YAgAu2 (space group P4/mmm) by PET-OMAD-S (machine-learned potential) => mean atomic volume 20 Å³/atom